Computed values

r2SCAN meta-GGA predicts that Mg2BiN in R-3m has a CIELAB lightness L* of 65, a CIELAB a* (+ red, − green) of 26, a CIELAB yellow-blue coordinate b* of -9 and a CIELAB chroma C* of 28.
r²SCAN+U gives orthorhombic MoZnMgO4 in Imma, no. 74 a b-axis hole mass m_h,b of 1.8 m_0, a c-axis hole effective mass of 1.9 m_0 and a hole effective mass along the a axis of 3.3 m_0.